LiInHf2O6 [Pmm2, No. 25], at 3 GPa / PET-OMat-S (machine-learned potential) / mean atomic volume 14.0 A^3/atom
TeMoO6 [P21/m, No. 11] / rev-vdW-DF2 / mean atomic volume 12.5 A^3/atom